Relaxed structures from a DFT study of interstitial O near the interface of SiO2 on Si(110)

They can include metastable forms and reference structures, such as a clean host or a free molecule. Learned potentials proposed many of the starting structures, and made any amorphous part.

A periodic cell (H6O74Si152, charge +1, net moment 1 μB), relaxed in r2SCAN:
232
Lattice="10.8886 0 0 0 11.5491 0 -0.1241 0.8352 31.0585" pbc="T T T"
O 2.247 5.087 0.1
Si 1.309 3.827 0.478
Si 1.489 0.3 0.598
Si 7.924 2.21 0.596
Si 7.987 6.125 0.62
Si 3.071 6.345 0.685
Si 1.446 7.997 0.706
Si 2.745 9.914 0.711
Si 6.643 0.26 0.835
Si 2.892 2.135 0.787
Si 6.672 4.19 0.823
Si 6.796 8.141 0.847
Si 8.146 10.019 0.837
Si 9.473 2.209 2.439
Si 9.519 6.073 2.448
Si 0.041 0.335 2.505
Si 10.867 4.115 2.451
Si 0.01 7.984 2.572
Si 9.589 9.958 2.65
Si 4.126 6.082 2.742
Si 5.424 8.034 2.739
Si 4.01 9.917 2.696
Si 5.363 0.278 2.768
Si 4.05 2.224 2.792
Si 5.414 4.13 2.764
Si 8.19 6.063 4.45
Si 1.313 0.313 4.512
Si 8.178 2.2 4.455
Si 1.29 4.147 4.458
Si 1.311 7.988 4.543
Si 6.814 0.286 4.59
Si 2.651 2.23 4.628
Si 6.837 4.14 4.591
Si 2.667 6.061 4.559
Si 6.841 8.006 4.585
Si 2.652 9.915 4.583
Si 8.198 9.925 4.56
Si 9.502 2.214 6.414
Si 10.857 4.138 6.416
Si 9.496 6.067 6.423
Si -0.023 0.286 6.455
Si 5.424 0.285 6.489
Si 4.063 2.224 6.502
Si 5.442 4.136 6.488
Si 4.058 6.059 6.466
Si 5.431 7.981 6.479
Si 10.861 7.978 6.476
Si 4.055 9.914 6.478
Si 9.513 9.917 6.496
Si 1.342 0.288 8.381
Si 6.773 0.286 8.407
Si 2.702 2.209 8.412
Si 8.142 2.202 8.352
Si 1.332 4.138 8.354
Si 6.779 4.136 8.411
Si 2.707 6.051 8.39
Si 8.138 6.056 8.357
Si 1.34 7.98 8.397
Si 6.768 7.984 8.416
Si 2.705 9.899 8.409
Si 8.136 9.901 8.403
Si 4.05 2.206 10.335
Si 9.499 2.203 10.278
Si -0.029 4.127 10.281
Si 5.418 4.123 10.331
Si 4.054 6.055 10.321
Si 9.495 6.06 10.284
Si -0.019 7.972 10.324
Si 5.418 7.973 10.349
Si 4.05 9.903 10.346
Si 9.502 9.9 10.317
Si -0.023 11.819 10.307
Si 5.414 11.821 10.328
Si 2.676 2.192 12.243
Si 8.135 2.189 12.202
Si 1.322 4.132 12.214
Si 6.777 4.125 12.246
Si 2.694 6.047 12.236
Si 8.137 6.049 12.208
Si 8.149 9.891 12.24
Si 1.322 11.815 12.245
Si 6.777 11.813 12.239
Si 1.327 7.976 12.266
Si 6.774 7.984 12.281
Si 2.694 9.892 12.278
Si 4.055 2.178 14.141
Si 9.508 2.187 14.105
Si -0.037 4.114 14.135
Si 4.071 6.062 14.145
Si 9.487 6.053 14.128
Si 5.403 4.103 14.162
Si -0.032 7.965 14.198
Si 5.409 7.983 14.219
Si 4.026 9.897 14.233
Si 9.487 9.886 14.174
Si -0.033 11.806 14.173
Si 5.409 11.812 14.155
Si 8.201 2.189 16.037
Si 1.436 4.096 15.975
Si 8.067 6.038 15.996
Si 2.695 6.051 16.034
Si 2.749 2.15 16.08
Si 6.771 4.085 16.069
Si 8.069 9.892 16.054
Si 1.3 11.835 16.12
Si 6.774 11.845 16.061
Si 1.281 7.955 16.166
Si 6.697 7.976 16.202
Si 2.649 9.883 16.179
Si 9.489 5.926 17.826
Si 9.615 2.318 17.948
Si 0.164 4.177 17.892
Si 4.097 2.163 18.02
Si 5.428 4.094 18.018
Si 4.003 5.968 17.974
Si 10.674 7.946 18.022
Si 9.4 9.937 17.963
Si 5.43 11.774 17.991
Si -0.072 11.804 18.063
Si 5.266 7.913 18.163
Si 3.971 9.95 18.16
O 8.548 2.752 19.129
O 8.555 5.506 19.125
H 3.194 2.163 19.21
O 0.991 4.322 19.325
O 3.071 5.936 19.326
O 8.482 10.021 19.331
O 6.398 11.669 19.313
O 6.334 4.127 19.401
O 0.851 11.597 19.408
O 3.113 10.26 19.542
O 6.054 7.618 19.595
Si 7.92 4.132 19.715
Si 1.893 5.324 20.241
Si 7.389 10.791 20.237
Si 0.267 7.919 20.316
Si 1.762 10.652 20.366
O 1.016 6.558 20.805
O 1.043 9.266 20.775
H 9.823 7.942 20.943
Si 6.08 8.13 21.127
O 6.606 9.661 21.087
O 8.259 4.116 21.265
O 8.063 11.839 21.256
O 2.505 4.526 21.49
O 1.984 11.467 21.728
O 4.607 8.148 21.812
O 6.983 7.158 22.076
O 3.108 2.115 22.383
O 4.968 3.987 22.374
Si 3.373 3.701 22.553
Si 7.689 0.797 22.745
O 6.62 1.999 22.749
Si 8.735 4.578 22.718
O 9.203 6.136 22.779
Si 2.104 0.98 22.94
O 9.978 3.683 23.195
Si 8.12 7.253 23.249
O 0.721 1.672 23.415
Si 6.102 3.389 23.38
Si 4.442 8.304 23.421
O 8.423 8.852 23.377
O 9.052 1.215 23.467
O 6.995 11.14 23.536
O 7.391 4.347 23.614
O 3.215 9.27 23.776
Si 10.198 2.245 23.91
O 5.839 8.88 24.028
O 2.975 4.062 24.092
O 4.103 6.849 24.063
Si 7.244 9.687 24.156
O 2.701 11.772 24.243
O 0.788 10.073 24.602
H 0.356 9.226 24.726
O 5.37 3.207 24.825
O 7.878 6.859 24.824
Si 2.385 10.265 24.751
Si 3.951 3.78 25.369
O 10.025 2.46 25.51
Si 3.66 6.662 25.616
O 7.668 9.906 25.702
O 2.054 6.806 25.802
O 10.36 7.123 25.915
Si 8.868 6.466 26.048
O 9.089 4.864 26.075
O 4.135 5.202 26.134
H 6.856 0.732 26.234
O 3.284 2.685 26.336
O 2.855 10.022 26.288
O 4.387 7.856 26.418
Si 9.403 3.393 26.668
Si 6.849 10.899 26.706
Si 0.815 6.967 26.819
O 5.342 10.354 26.764
Si 4.128 9.342 27.012
O 8.046 2.834 27.369
O 8.231 7.036 27.415
O 1.384 1.272 27.569
Si 2.637 2.273 27.742
O 1.041 8.27 27.738
O 10.453 3.453 27.889
O 0.715 5.751 27.867
O 7.486 10.814 28.195
O 9.867 11.991 28.313
O 2.118 3.612 28.508
O 9.692 9.391 28.55
Si 0.673 4.34 28.627
O 4.013 9.097 28.612
O 3.716 1.485 28.665
Si 7.407 3.402 28.745
O 7.339 5.003 28.703
Si 0.538 12.095 28.733
Si 7.485 6.598 28.765
O 6.026 7.299 28.836
O 5.885 2.892 28.86
Si 0.37 9.157 28.89
O 1.119 10.594 28.937
Si 8.929 10.784 28.875
Si 4.986 8.274 29.603
Si 4.79 2.08 29.709
O 8.271 2.949 30.059
O 8.366 6.981 30.089
O 0.654 1.305 30.169
O 0.262 4.471 30.195
O 0.494 8.511 30.37
O 5.841 9.299 30.512
O 8.854 10.937 30.481
O 5.537 0.925 30.562
O 4.084 7.405 30.61
H 3.564 10.716 30.629
O 3.991 3.052 30.733
H 5.572 5.084 30.765

A periodic cell (H6O74Si152), relaxed in r2SCAN:
232
Lattice="10.8886 0 0 0 11.5491 0 -0.1241 0.8352 31.0585" pbc="T T T"
Si 1.792 4.159 0.21
Si 1.49 0.328 0.584
Si 2.968 2.174 0.637
Si 7.894 2.172 0.63
Si 2.98 6.123 0.627
Si 7.937 6.076 0.649
Si 1.424 7.879 0.705
Si 2.691 9.867 0.741
Si 6.65 0.182 0.806
Si 6.631 4.139 0.846
Si 8.131 9.931 0.816
Si 6.727 8.069 0.863
O 0.644 4.133 1.34
Si 0.001 0.332 2.49
Si 9.379 2.16 2.524
Si 9.391 6.094 2.556
Si 10.866 7.94 2.587
Si 9.57 9.92 2.636
Si 5.327 0.264 2.731
Si 4.012 2.22 2.735
Si 10.654 4.125 2.709
Si 4.067 6.057 2.704
Si 3.982 9.89 2.706
Si 5.375 4.123 2.789
Si 5.382 8.006 2.771
Si 1.273 0.293 4.506
Si 8.099 2.171 4.524
Si 8.096 6.075 4.539
Si 6.749 0.254 4.592
Si 2.612 2.216 4.596
Si 1.236 4.131 4.57
Si 6.784 4.121 4.625
Si 2.625 6.046 4.559
Si 1.278 7.967 4.557
Si 6.774 8.008 4.635
Si 2.612 9.905 4.59
Si 8.16 9.913 4.555
Si 5.373 0.268 6.498
Si 10.831 0.281 6.46
Si 4.019 2.205 6.488
Si 9.463 2.193 6.454
Si 5.388 4.125 6.512
Si 10.806 4.13 6.503
Si 4.021 6.047 6.468
Si 9.46 6.06 6.466
Si 5.372 7.988 6.518
Si 10.824 7.975 6.491
Si 3.998 9.903 6.501
Si 9.477 9.907 6.496
Si 1.308 0.279 8.391
Si 6.738 0.274 8.414
Si 2.669 2.202 8.412
Si 8.101 2.197 8.381
Si 1.305 4.127 8.405
Si 6.746 4.125 8.426
Si 2.671 6.05 8.399
Si 8.096 6.058 8.389
Si 1.308 7.972 8.41
Si 6.736 7.981 8.435
Si 2.66 9.9 8.432
Si 8.103 9.901 8.409
Si 4.028 2.199 10.335
Si 9.472 2.198 10.297
Si 5.389 4.125 10.345
Si 10.828 4.128 10.317
Si 4.033 6.052 10.323
Si 9.47 6.055 10.303
Si 10.84 7.973 10.336
Si 9.48 9.897 10.319
Si 5.387 11.822 10.338
Si 10.834 11.824 10.315
Si 5.391 7.979 10.365
Si 4.027 9.898 10.356
Si 2.656 2.198 12.246
Si 8.115 2.195 12.218
Si 1.308 4.132 12.232
Si 2.674 6.053 12.24
Si 8.119 6.054 12.227
Si 8.134 9.897 12.246
Si 1.306 11.816 12.246
Si 6.764 11.81 12.245
Si 6.762 4.126 12.256
Si 1.311 7.976 12.271
Si 6.762 7.985 12.286
Si 2.672 9.9 12.285
Si 4.051 2.181 14.138
Si 9.501 2.191 14.113
Si 4.064 6.067 14.141
Si 9.481 6.057 14.14
Si -0.045 4.122 14.151
Si 5.391 4.112 14.17
Si -0.04 7.974 14.208
Si 5.396 7.994 14.216
Si 4.018 9.902 14.232
Si 9.482 9.89 14.178
Si -0.041 11.815 14.178
Si 5.399 11.819 14.16
Si 8.192 2.197 16.041
Si 1.446 4.105 15.975
Si 8.057 6.049 16.003
Si 2.704 6.064 16.038
Si 2.757 2.163 16.082
Si 6.765 4.092 16.078
Si 8.066 9.904 16.06
Si 1.314 11.846 16.115
Si 6.768 11.851 16.068
Si 1.288 7.963 16.17
Si 6.694 7.987 16.189
Si 2.657 9.893 16.185
Si 9.487 5.937 17.821
Si 9.62 2.322 17.938
Si 0.158 4.189 17.871
Si 4.104 2.176 18.029
Si 5.438 4.107 18.037
Si 4.021 5.989 17.976
Si 10.675 7.956 18.022
Si 9.416 9.957 17.955
Si -0.055 11.816 18.048
Si 5.444 11.792 18.01
Si 5.291 7.935 18.154
Si 3.986 9.963 18.163
O 8.565 2.754 19.135
O 8.574 5.513 19.138
H 3.195 2.176 19.215
O 0.985 4.334 19.307
O 3.062 5.973 19.312
O 8.538 10.094 19.349
O 6.418 11.701 19.336
O 6.354 4.133 19.419
O 0.853 11.594 19.407
O 3.122 10.262 19.547
O 6.138 7.671 19.566
Si 7.944 4.136 19.72
Si 1.893 5.331 20.214
Si 0.273 7.915 20.31
Si 7.439 10.852 20.253
Si 1.765 10.648 20.359
O 1.018 6.553 20.812
O 1.053 9.26 20.778
H 9.833 7.945 20.947
Si 6.156 8.172 21.097
O 6.69 9.7 21.107
O 8.31 4.114 21.269
O 8.1 11.906 21.282
O 2.528 4.499 21.43
O 1.983 11.46 21.727
O 4.67 8.197 21.755
O 7.03 7.191 22.067
O 4.992 3.988 22.339
O 3.153 2.092 22.356
Si 3.397 3.685 22.495
Si 8.774 4.599 22.717
Si 7.738 0.845 22.781
O 6.644 2.025 22.808
O 9.239 6.158 22.787
Si 2.132 0.976 22.929
O 10.018 3.721 23.224
Si 8.149 7.266 23.258
O 0.763 1.698 23.404
Si 6.123 3.44 23.379
Si 4.511 8.332 23.361
O 8.477 8.859 23.405
O 9.085 1.277 23.53
O 7.416 4.392 23.598
O 7.07 11.168 23.561
O 3.272 9.278 23.728
Si 10.262 2.289 23.942
O 2.96 4.063 24.017
O 4.213 6.857 23.981
O 5.887 8.919 23.995
Si 7.295 9.707 24.163
O 2.723 11.764 24.233
H 0.431 9.167 24.495
O 0.828 10.038 24.559
Si 2.424 10.244 24.715
O 5.378 3.332 24.822
O 7.878 6.855 24.827
Si 3.907 3.81 25.315
O 10.176 2.52 25.55
Si 3.664 6.731 25.503
O 2.081 7.129 25.526
O 7.683 9.902 25.721
O 10.348 7.175 25.85
O 9.152 4.883 26.097
O 3.958 5.245 26.083
Si 8.879 6.478 26.05
O 3.303 2.62 26.216
H 6.864 0.726 26.261
O 2.883 9.998 26.257
O 4.448 7.852 26.357
Si 0.885 7.003 26.605
Si 9.539 3.439 26.719
Si 6.862 10.89 26.728
O 5.355 10.347 26.795
Si 4.15 9.315 26.996
O 1.083 5.552 27.253
O 8.212 2.822 27.416
O 8.248 7.01 27.436
O 1.444 1.191 27.53
Si 2.738 2.15 27.643
O 1.03 8.092 27.784
O 10.576 3.558 27.962
O 7.507 10.797 28.209
O 9.908 11.941 28.304
O 2.298 3.501 28.423
Si 0.976 4.426 28.385
O 3.852 1.357 28.516
O 9.705 9.346 28.494
O 3.984 9.015 28.577
O 7.332 4.96 28.692
Si 0.59 12.022 28.701
O 6.011 2.754 28.805
Si 7.499 3.365 28.766
Si 7.481 6.556 28.78
O 6.015 7.247 28.835
Si 0.37 9.077 28.867
O 1.145 10.504 28.87
Si 8.961 10.739 28.867
Si 4.898 1.923 29.612
Si 4.884 8.131 29.592
O 0.855 5.082 29.846
O 0.705 1.247 30.122
O 8.337 2.973 30.113
O 8.343 6.932 30.117
O 3.899 7.158 30.419
O 0.447 8.483 30.365
O 8.877 10.853 30.474
O 5.621 12.319 30.482
O 4.105 2.877 30.641
O 5.632 9.138 30.604
H 3.507 10.689 30.653
H 5.536 5.033 30.781

A periodic cell (H6O74Si152), relaxed in r2SCAN:
232
Lattice="10.8886 0 0 0 11.5491 0 -0.1241 0.8352 31.0585" pbc="T T T"
O 9.221 4.247 0.11
Si 8.363 2.869 0.456
Si 1.553 4.102 0.534
Si 8.295 5.633 0.479
Si 1.494 0.302 0.592
Si 2.86 6.058 0.704
Si 1.42 7.893 0.685
Si 2.717 9.855 0.716
Si 2.903 2.178 0.758
Si 6.742 8 0.839
Si 8.174 9.857 0.77
Si 6.587 11.512 0.793
Si 6.45 4.183 0.85
Si 0.013 0.303 2.479
Si 9.528 2.217 2.45
Si 0.069 4.13 2.465
Si 9.536 6.057 2.49
Si -0.002 7.968 2.573
Si 9.554 9.914 2.639
Si 5.346 0.221 2.737
Si 4.055 6.074 2.724
Si 5.403 8.01 2.747
Si 3.964 9.866 2.716
Si 4.037 2.181 2.786
Si 5.333 4.126 2.836
Si 8.181 2.197 4.436
Si 1.274 0.287 4.511
Si 1.319 4.13 4.487
Si 8.183 6.054 4.463
Si 6.817 0.268 4.554
Si 2.639 2.19 4.629
Si 6.836 4.125 4.595
Si 2.651 6.065 4.584
Si 1.282 7.97 4.559
Si 6.821 7.977 4.591
Si 2.607 9.902 4.602
Si 8.175 9.9 4.557
Si 9.488 2.202 6.413
Si 10.851 4.126 6.422
Si 9.487 6.046 6.434
Si 5.424 0.275 6.466
Si 10.84 0.28 6.459
Si 4.062 2.2 6.497
Si 5.432 4.125 6.489
Si 4.062 6.051 6.47
Si 5.423 7.979 6.488
Si 10.836 7.969 6.488
Si 4.047 9.903 6.473
Si 9.496 9.901 6.496
Si 8.129 2.203 8.349
Si 1.337 0.277 8.376
Si 6.769 0.276 8.396
Si 2.697 2.203 8.407
Si 1.331 4.125 8.355
Si 6.769 4.125 8.415
Si 2.7 6.048 8.389
Si 8.126 6.051 8.366
Si 1.34 7.972 8.394
Si 6.766 7.976 8.419
Si 2.699 9.9 8.407
Si 8.126 9.9 8.406
Si 4.048 2.2 10.332
Si 9.497 2.198 10.271
Si -0.034 4.128 10.279
Si 5.409 4.126 10.334
Si 4.052 6.051 10.318
Si 9.496 6.055 10.283
Si -0.022 7.974 10.321
Si 5.413 7.977 10.348
Si 4.05 9.898 10.342
Si 9.505 9.896 10.313
Si -0.028 11.823 10.301
Si 5.409 11.824 10.32
Si 2.672 2.199 12.24
Si 8.135 2.196 12.196
Si 1.323 4.133 12.209
Si 6.781 4.127 12.244
Si 2.691 6.054 12.234
Si 8.14 6.056 12.211
Si 8.152 9.897 12.238
Si 1.323 11.816 12.238
Si 6.781 11.812 12.231
Si 1.329 7.978 12.263
Si 6.779 7.985 12.275
Si 2.692 9.901 12.274
Si 4.063 2.183 14.133
Si 9.513 2.193 14.097
Si -0.034 4.124 14.131
Si 4.076 6.069 14.138
Si 9.493 6.061 14.131
Si 5.413 11.822 14.148
Si 5.405 4.113 14.16
Si -0.027 7.977 14.199
Si 5.41 7.995 14.209
Si 4.031 9.905 14.225
Si 9.492 9.892 14.176
Si -0.029 11.816 14.168
Si 8.202 2.2 16.026
Si 1.451 4.105 15.962
Si 2.709 6.065 16.034
Si 8.065 6.052 15.997
Si 2.765 2.165 16.076
Si 6.776 4.094 16.068
Si 8.071 9.906 16.06
Si 1.318 11.849 16.109
Si 6.776 11.855 16.061
Si 1.295 7.968 16.165
Si 6.698 7.989 16.191
Si 2.665 9.9 16.181
Si 9.492 5.936 17.819
Si 9.626 2.325 17.926
Si 0.165 4.19 17.861
Si 4.112 2.182 18.023
Si 5.447 4.111 18.028
Si 4.021 5.987 17.973
Si 10.674 7.959 18.014
Si 9.411 9.96 17.962
Si -0.055 11.818 18.043
Si 5.454 11.8 18.009
Si 5.276 7.942 18.154
Si 3.986 9.979 18.167
O 8.569 2.752 19.122
O 8.584 5.51 19.139
H 3.205 2.185 19.211
O 0.991 4.332 19.299
O 3.076 5.956 19.32
O 6.43 11.714 19.336
O 6.36 4.135 19.412
O 8.532 10.091 19.359
O 0.851 11.605 19.404
O 6.092 7.673 19.581
O 3.125 10.289 19.554
Si 7.95 4.131 19.715
Si 1.891 5.33 20.213
Si 0.271 7.92 20.3
Si 7.431 10.85 20.262
Si 1.759 10.659 20.361
O 1.016 6.557 20.798
O 1.056 9.262 20.763
H 9.833 7.952 20.943
Si 6.109 8.183 21.109
O 6.654 9.707 21.104
O 8.31 4.094 21.266
O 8.093 11.888 21.31
O 2.501 4.509 21.451
O 1.942 11.461 21.741
O 4.629 8.21 21.783
O 6.99 7.197 22.066
O 3.099 2.096 22.362
O 4.957 3.975 22.35
Si 3.361 3.684 22.512
Si 8.747 4.592 22.719
Si 7.71 0.832 22.803
O 6.611 2.009 22.801
O 9.205 6.154 22.766
Si 2.086 0.979 22.944
Si 8.117 7.263 23.245
O 9.984 3.723 23.259
O 0.718 1.691 23.441
Si 6.092 3.42 23.38
Si 4.456 8.327 23.391
O 8.431 8.857 23.421
O 9.039 1.282 23.576
O 7.382 4.379 23.588
O 7.033 11.159 23.582
O 3.217 9.271 23.77
Si 10.221 2.293 23.985
O 2.937 4.049 24.042
O 4.137 6.851 23.998
O 5.836 8.91 24.025
Si 7.245 9.696 24.186
O 2.695 11.772 24.245
H 0.376 9.2 24.59
O 0.789 10.066 24.596
Si 2.387 10.261 24.748
O 5.354 3.297 24.827
O 7.843 6.829 24.801
Si 3.892 3.792 25.335
Si 3.592 6.692 25.521
O 10.135 2.536 25.594
O 1.987 6.97 25.572
O 7.62 9.888 25.748
O 10.274 7.176 25.938
O 9.09 4.885 26.144
O 3.964 5.224 26.1
Si 8.8 6.474 26.061
O 3.276 2.636 26.267
O 2.85 10.032 26.29
H 6.749 12.231 26.313
O 4.331 7.841 26.371
Si 0.817 7.002 26.686
Si 9.474 3.439 26.766
Si 6.798 10.847 26.781
O 5.314 10.266 26.922
Si 4.062 9.283 27.057
O 8.119 2.811 27.411
O 8.047 7.027 27.373
O 1.37 1.251 27.538
O 0.918 5.664 27.554
Si 2.656 2.212 27.684
O 1.076 8.214 27.714
O 10.476 3.562 28.04
O 7.493 10.776 28.243
O 9.871 11.966 28.32
O 9.733 9.356 28.43
O 2.204 3.559 28.459
O 3.734 1.405 28.594
Si 0.847 4.429 28.571
O 3.858 8.944 28.63
Si 7.321 6.564 28.73
Si 0.549 12.072 28.723
O 5.869 2.834 28.785
Si 7.394 3.348 28.756
O 7.349 4.954 28.753
O 5.787 7.082 28.77
Si 0.395 9.124 28.843
Si 8.967 10.72 28.849
O 1.133 10.568 28.904
Si 4.733 7.987 29.608
Si 4.794 2.009 29.651
O 8.13 7.153 30.015
O 0.677 1.293 30.147
O 8.165 2.832 30.107
O 0.713 4.911 30.099
O 0.467 8.487 30.326
O 3.714 7.037 30.431
O 5.575 0.846 30.471
O 8.944 10.775 30.464
O 5.586 8.917 30.614
O 4.006 2.946 30.702
H 3.563 10.677 30.653
H 5.379 5.069 30.772

A periodic cell (H6O74Si152), relaxed in r2SCAN:
232
Lattice="10.8886 0 0 0 11.5491 0 -0.1241 0.8352 31.0585" pbc="T T T"
O 2.244 5.079 0.089
Si 1.309 3.82 0.484
Si 1.492 0.291 0.605
Si 7.921 2.205 0.602
Si 7.985 6.119 0.625
Si 3.064 6.337 0.687
Si 1.442 7.986 0.712
Si 2.74 9.905 0.717
Si 6.643 0.253 0.838
Si 2.888 2.13 0.792
Si 6.67 4.183 0.828
Si 8.144 10.013 0.842
Si 6.796 8.133 0.851
Si 9.474 2.201 2.441
Si 0.038 0.333 2.507
Si 10.865 4.112 2.453
Si 9.518 6.066 2.453
Si 0.005 7.981 2.576
Si 4.122 6.072 2.739
Si 5.42 8.029 2.738
Si 4.01 9.908 2.699
Si 9.589 9.952 2.651
Si 5.36 0.273 2.768
Si 4.05 2.217 2.794
Si 5.411 4.127 2.769
Si 1.312 0.304 4.515
Si 8.176 2.196 4.46
Si 1.29 4.138 4.462
Si 8.185 6.059 4.454
Si 1.311 7.98 4.545
Si 6.814 0.278 4.59
Si 2.647 2.226 4.629
Si 6.838 4.128 4.592
Si 2.662 6.059 4.559
Si 6.84 7.997 4.583
Si 2.647 9.914 4.582
Si 8.194 9.921 4.562
Si 9.505 2.204 6.417
Si 10.853 4.137 6.417
Si 9.496 6.059 6.423
Si -0.027 0.285 6.456
Si 5.421 0.283 6.486
Si 4.063 2.216 6.501
Si 5.437 4.133 6.487
Si 4.059 6.05 6.462
Si 5.426 7.979 6.476
Si 10.857 7.976 6.476
Si 4.056 9.905 6.476
Si 9.513 9.908 6.495
Si 8.137 2.202 8.35
Si 1.345 0.277 8.379
Si 6.774 0.277 8.404
Si 2.699 2.207 8.409
Si 1.334 4.128 8.351
Si 6.779 4.127 8.408
Si 2.704 6.048 8.387
Si 8.132 6.055 8.356
Si 1.343 7.971 8.392
Si 6.768 7.975 8.41
Si 2.702 9.897 8.405
Si 8.131 9.899 8.399
Si 4.051 2.197 10.33
Si 9.5 2.193 10.272
Si -0.033 4.125 10.276
Si 5.413 4.121 10.326
Si 4.055 6.046 10.314
Si 9.496 6.051 10.277
Si -0.021 7.969 10.317
Si 5.415 7.971 10.342
Si 4.053 9.893 10.339
Si 9.504 9.89 10.309
Si -0.027 11.817 10.299
Si 5.41 11.819 10.322
Si 2.672 2.19 12.234
Si 8.133 2.186 12.194
Si 1.322 4.123 12.207
Si 6.779 4.116 12.237
Si 2.691 6.044 12.229
Si 8.136 6.045 12.203
Si 8.148 9.887 12.23
Si 1.323 11.806 12.235
Si 6.78 11.803 12.229
Si 1.329 7.967 12.257
Si 6.776 7.974 12.272
Si 2.692 9.89 12.268
Si 4.057 2.168 14.129
Si 9.51 2.178 14.096
Si -0.038 4.109 14.128
Si 9.489 6.045 14.121
Si 4.072 6.053 14.136
Si 5.408 11.808 14.143
Si 5.401 4.098 14.151
Si -0.033 7.961 14.188
Si 5.407 7.979 14.209
Si 4.028 9.889 14.221
Si 9.488 9.876 14.163
Si -0.034 11.801 14.162
Si 8.2 2.183 16.028
Si 1.438 4.086 15.965
Si 2.696 6.044 16.026
Si 8.068 6.033 15.991
Si 8.068 9.887 16.044
Si 2.75 2.143 16.068
Si 6.774 4.077 16.056
Si 1.302 11.826 16.109
Si 6.774 11.836 16.051
Si 1.284 7.946 16.154
Si 6.698 7.967 16.191
Si 2.651 9.876 16.168
Si 9.492 5.916 17.818
Si 9.617 2.309 17.936
Si 0.165 4.169 17.879
Si 9.4 9.929 17.95
Si 4.1 2.155 18.008
Si 5.431 4.086 18.003
Si 4.006 5.958 17.962
Si 10.675 7.94 18.01
Si -0.072 11.797 18.049
Si 5.43 11.767 17.98
Si 3.972 9.943 18.148
Si 5.266 7.906 18.151
O 8.559 2.743 19.13
O 8.565 5.498 19.127
H 3.201 2.163 19.201
O 0.991 4.311 19.318
O 3.081 5.919 19.323
O 8.486 10.016 19.326
O 6.394 11.658 19.31
O 6.338 4.116 19.388
O 0.847 11.588 19.402
O 3.116 10.255 19.537
O 6.053 7.609 19.589
Si 7.923 4.122 19.704
Si 1.894 5.313 20.228
Si 7.389 10.782 20.227
Si 0.271 7.909 20.298
Si 1.761 10.643 20.354
O 1.021 6.55 20.795
O 1.047 9.255 20.768
H 9.831 7.932 20.936
Si 6.081 8.121 21.117
O 6.612 9.65 21.084
O 8.245 4.104 21.261
O 8.06 11.829 21.253
O 2.498 4.517 21.487
O 1.979 11.456 21.722
O 4.61 8.141 21.81
O 6.981 7.149 22.074
O 3.1 2.106 22.383
O 4.962 3.976 22.37
Si 3.365 3.692 22.547
Si 7.682 0.785 22.74
O 6.611 1.985 22.748
Si 8.727 4.565 22.71
O 9.199 6.121 22.776
Si 2.095 0.968 22.933
O 9.971 3.67 23.189
Si 8.118 7.241 23.244
O 0.712 1.658 23.411
Si 6.096 3.377 23.376
Si 4.445 8.294 23.416
O 8.424 8.84 23.374
O 9.042 1.205 23.468
O 6.99 11.127 23.533
O 7.385 4.334 23.612
O 3.22 9.264 23.773
Si 10.19 2.234 23.908
O 5.841 8.866 24.028
O 2.97 4.054 24.088
O 4.098 6.841 24.059
Si 7.245 9.675 24.153
O 2.693 11.762 24.238
O 0.79 10.053 24.6
H 0.362 9.205 24.735
Si 2.386 10.255 24.748
O 5.363 3.197 24.82
O 7.878 6.849 24.821
Si 3.944 3.77 25.365
O 10.02 2.453 25.508
Si 3.656 6.654 25.613
O 7.674 9.896 25.697
O 2.05 6.798 25.802
O 10.357 7.114 25.915
Si 8.864 6.457 26.049
O 9.086 4.856 26.075
O 4.131 5.193 26.128
H 6.861 0.722 26.227
O 3.276 2.675 26.331
O 2.859 10.014 26.285
O 4.386 7.848 26.412
Si 9.4 3.385 26.67
O 5.346 10.344 26.75
Si 6.854 10.889 26.701
Si 0.812 6.959 26.822
Si 4.132 9.334 27.01
O 8.045 2.824 27.371
O 8.226 7.03 27.413
O 1.381 1.266 27.568
Si 2.635 2.265 27.743
O 1.04 8.263 27.737
O 10.455 3.446 27.886
O 0.711 5.743 27.866
O 7.488 10.807 28.189
O 9.866 11.985 28.315
O 2.118 3.609 28.5
O 9.693 9.386 28.541
Si 0.673 4.332 28.632
O 4.02 9.093 28.606
O 3.718 1.48 28.658
Si 7.404 3.394 28.748
O 7.338 4.994 28.69
Si 0.539 12.089 28.738
Si 7.481 6.589 28.768
O 6.021 7.289 28.832
O 5.879 2.887 28.855
Si 0.369 9.151 28.892
O 1.119 10.587 28.928
Si 8.929 10.777 28.877
Si 4.986 8.266 29.607
Si 4.787 2.075 29.712
O 8.268 2.942 30.059
O 8.363 6.97 30.088
O 0.658 1.299 30.169
O 0.262 4.461 30.195
O 0.488 8.509 30.369
O 5.846 9.291 30.508
O 8.852 10.924 30.48
O 5.539 0.92 30.557
O 4.074 7.402 30.604
H 3.557 10.699 30.633
O 3.983 3.044 30.729
H 5.576 5.082 30.764
